DFT results

FePt2Ni4 in #166 | GGA-PBE | density of states within about 0.2 eV of the Fermi level: 1.362 states/eV per atom | spin polarisation near the Fermi level: -71.54 % | largest spin moment on one atom: 2.906 μB
PbSiCl6 in #5, +2.4% uniaxial strain along [100] | RPBE+D3 | hole mass (harmonic mean over directions): 2.503 m_e
trigermanium tetranitride in #220 | LDA | bulk modulus: 204 GPa; vs measured: Ge3N4 (γ, spinel, Fd-3m): bulk modulus = 295 GPa (equation of state)
Y2PtZn in #123, +1% biaxial strain in the (001) plane | GGA-PBEsol | density of states within about 0.2 eV of the Fermi level: 0.603 states/eV per atom | mean Fermi velocity: 4.766 10⁵ m/s | energy relative to the unstrained cell: 1.953 meV/atom | mean in-plane stress, positive in tension: 1.518 GPa
magnesium monoxide, 2D form | HSE | electron affinity: 1.71 eV
Os4AlGaO8 in #216 | LDA+U | magnetic moment: 0.15 μB per atom
Lu2ScCd9 in #164, on the lattice of Lu2ScIn9 | GGA-PBE | density of states within about 0.4 eV of the Fermi level: 0.745 states/eV per atom
Li2MgTa2O7 in #139 | MACE-MPA-0+D3(BJ) (machine-learned potential) | elastic constant C11: 344.6 GPa | elastic constant C12: 79.63 GPa | elastic constant C13: 70.49 GPa | elastic constant C33: 123.6 GPa | elastic constant C44: -40.29 GPa